Computed values

Li2B12H12 in Fm-3, cubic / r2SCAN / density 1.05 g/cm³ / decomposition energy (negative if stable) 52 meV per atom / cohesive energy Ec 4.36 eV/atom [observed: Li2B12H12 (cubic, Pa-3): density 1.178 g/cm³ (X-ray density, powder X-ray diffraction)]
Ni5Al6 in Immm, orthorhombic / r2SCAN / density 5.51 g/cm³ / decomposition energy (negative if stable) 25 meV per atom / cohesive energy Ec 4.71 eV/atom / density of states at the Fermi level 0.42 per eV per atom
D019 Ni3In / r2SCAN / density 9.52 g/cm³ / decomposition energy (negative if stable) 51 meV per atom / density of states at the Fermi level 0.65 per eV per atom
V2Cr2C3 in C2/m / r2SCAN / density 5.84 g/cm³ / decomposition energy (negative if stable) 37 meV per atom / cohesive energy Ec 5.91 eV/atom / density of states at the Fermi level 0.64 per eV per atom
LiSi3P3 in Pbam / r2SCAN / density 2.07 g/cm³ / decomposition energy (negative if stable) 25 meV per atom / cohesive energy Ec 3.98 eV/atom
NaAlTe2 in I4/mcm, tetragonal / r²SCAN+rVV10 / density 4.42 g/cm³ / decomposition energy (negative if stable) -5 meV per atom / cohesive energy Ec 3.28 eV/atom
La3Ni2Cu3 in Cmcm, orthorhombic / r2SCAN / density 7.11 g/cm³ / decomposition energy (negative if stable) 7 meV per atom / cohesive energy Ec 4.32 eV/atom / density of states at the Fermi level 0.67 per eV per atom
ZrIrAl5 in P4/mmm, tetragonal / r2SCAN / density 5.84 g/cm³ / decomposition energy (negative if stable) 20 meV per atom / cohesive energy Ec 5.09 eV/atom / density of states at the Fermi level 0.31 per eV per atom
Mn3CoB4 in Pm, monoclinic / r2SCAN / density 6.79 g/cm³ / decomposition energy (negative if stable) 38 meV per atom / cohesive energy Ec 5.28 eV/atom / density of states at the Fermi level 0.32 per eV per atom
CoO2 in C2/m / r²SCAN+U+rVV10 / density 4.88 g/cm³ / decomposition energy (negative if stable) 173 meV per atom
TaMn2 in P63/mmc, hexagonal / r2SCAN / density 11.30 g/cm³ / decomposition energy (negative if stable) -8 meV per atom / cohesive energy Ec 4.90 eV/atom / density of states at the Fermi level 0.78 per eV per atom
Na3Cu(CO3)(PO4) in P21/m / r²SCAN+U / density 3.21 g/cm³ / decomposition energy (negative if stable) -18 meV per atom
ε1-Cu3Ge in Pmmn / r2SCAN / density 8.84 g/cm³ / decomposition energy (negative if stable) 15 meV per atom / cohesive energy Ec 3.88 eV/atom / density of states at the Fermi level 0.26 per eV per atom
barium metaniobate in P-31m, trigonal, nonmagnetic calculation / r2SCAN / density 4.95 g/cm³ / cohesive energy Ec 6.65 eV/atom [observed: BaNb2O6 (phase not stated): density 5.44 g/cm³]
In2GeBi2 in C2/m, monoclinic / r²SCAN+rVV10 / density 8.37 g/cm³ / decomposition energy (negative if stable) 160 meV per atom / cohesive energy Ec 2.76 eV/atom / density of states at the Fermi level 0.45 per eV per atom
Mn5Ga in Cmmm / r2SCAN / density 6.49 g/cm³ / decomposition energy (negative if stable) 10 meV per atom / cohesive energy Ec 3.26 eV/atom / density of states at the Fermi level 0.51 per eV per atom
Cr2Th3N6 in I4/mmm / r2SCAN / density 10.15 g/cm³ / decomposition energy (negative if stable) 9 meV per atom / cohesive energy Ec 6.35 eV/atom / density of states at the Fermi level 0.24 per eV per atom
YMoN3 in R3c, rhombohedral / r2SCAN / density 6.08 g/cm³ / decomposition energy (negative if stable) 63 meV per atom / cohesive energy Ec 5.88 eV/atom
LaCo2Ga in Pmma / PBEsol / density 8.02 g/cm³ / decomposition energy (negative if stable) 46 meV per atom / density of states at the Fermi level 1.39 per eV per atom
ScIrO4 in P21/c, monoclinic / r2SCAN / density 7.46 g/cm³ / decomposition energy (negative if stable) 29 meV per atom / cohesive energy Ec 5.81 eV/atom
LiInSi2O6 in C2/c / r²SCAN+rVV10 / density 4.08 g/cm³ / decomposition energy (negative if stable) -2 meV per atom / cohesive energy Ec 5.80 eV/atom
tetragonal hafnium(IV) oxide / r2SCAN / density 10.50 g/cm³ / decomposition energy (negative if stable) 48 meV per atom / cohesive energy Ec 7.77 eV/atom [observed: HfO2 (phase not stated): cohesive energy 7.98 eV per atom (atomization enthalpy at 298 K, from measured heats, thermochemical cycle); HfO2 (tetragonal, P42/nmc): density 10.01 g/cm³ (theoretical density)]
Ag2HgSnSe2S2 in Pc, monoclinic / r²SCAN+rVV10 / density 6.06 g/cm³ / decomposition energy (negative if stable) 25 meV per atom / cohesive energy Ec 3.02 eV/atom
zirconium trisulphide in P21/m, monoclinic / rev-vdW-DF2 / density 3.75 g/cm³ / decomposition energy (negative if stable) -102 meV per atom [observed: density 3.66 g/cm³ (monoclinic, 298 K)]
Ni2V4O9 in C2/c, monoclinic / r²SCAN+U+rVV10 / density 5.22 g/cm³ / decomposition energy (negative if stable) 20 meV per atom
Sn3Se4 in Pbam, orthorhombic / r²SCAN+rVV10 / density 5.58 g/cm³ / decomposition energy (negative if stable) 35 meV per atom / cohesive energy Ec 3.43 eV/atom / density of states at the Fermi level 0.10 per eV per atom